First-principles data

Calculations on trigonal RuCu2Sc3 in P-3m1 with PBE yield an ω_p ∥ c of 4.974 eV, a directionally averaged resistivity–mean free path product of 10.43 10⁻¹⁶ Ω m², an in-plane ρλ product of 10.87 10⁻¹⁶ Ω m², a bulk resistivity × MFP, c direction of 9.642 10⁻¹⁶ Ω m², a mixing enthalpy with respect to Pm-3m ScRu and Pm-3m ScCu of -38.08 meV atom⁻¹ and a VRH Poisson's ratio of 0.316.

Calculations on tetragonal zirconium carbide (ZrC) in I4/mmm with PBEsol (remark: doubtful) yield an ω_p ∥ c of 3.160 eV.

With PBE, we obtain for hexagonal Mg5Li in P-62m (remark: doubtful) an ω_p ∥ c of 6.534 eV and a bulk resistivity × MFP, c direction of 11.04 10⁻¹⁶ Ω m².

With PBEsol, we obtain for trigonal PdZn2Cu3 in P-3m1 an ω_p ∥ c of 6.852 eV, a directionally averaged resistivity–mean free path product of 7.792 10⁻¹⁶ Ω m², an in-plane ρλ product of 7.195 10⁻¹⁶ Ω m², a bulk resistivity × MFP, c direction of 9.344 10⁻¹⁶ Ω m², a VRH Poisson's ratio of 0.398 and a longitudinal sound speed in the polycrystalline material of 4.545 km/s.